DFT results

compound & case & theory & remark & ¹⁷O C_Q [MHz] \\
\hline
low-density amorphous InGaZnO4 (5.24 g/cm³) & O atom (bonded to 1 In, 1 Ga and 2 Zn; 3.57 Å from the defect) at interstitial H (charge -1; as H on metal; nearest metals Zn at 1.6 Å, Zn at 2.6 Å, Ga at 2.7 Å, Zn at 3.1 Å and In at 3.1 Å) & HSE06 on r2SCAN geometries & such values missed their lab check; a learned potential made the glass; usually not the lowest form at this charge & -2.67 \\
amorphous oxide with a metal composition of In:Ga:Zn = 2:2:1 & O atom (bonded to 1 In and 2 Ga; 3.56 Å from the defect) at interstitial H (charge -1; as H on metal; nearest metals Ga at 1.6 Å, Ga at 2.4 Å, Zn at 2.5 Å, Zn at 3.0 Å and In at 3.5 Å) & HSE06 on r2SCAN geometries & such values missed their lab check; a learned potential made the glass; usually not the lowest form at this charge; includes a lasting rearrangement of the glass & 6.33 \\
In2O3 in the amorphous phase & O atom (bonded to 3 In at 2.11 to 2.13 Å), defect-free, quenched sample 3 & r2SCAN with semicore states & such values missed their lab check; a learned potential made the glass & 2.54 \\